DFT results

Calculations on Cl on O's site in orthorhombic CaZrO3 (Pnma) (site 4c at 0.46 0.25 0.61) with HSE06 (remark: further charges may be stable) yield an ε(+1/0) − Ev of 5.66 eV and an Ec − ε(+1/0) of 0.00 eV. With r2SCAN+rVV10, we obtain for Cs₂HgO₂(110) surface (I4/mmm, no. 139) (top layer Cs₂HgO₂, then Cs₂HgO₂, from the bulk band edges) a CBM depth below vacuum of 1.47 eV.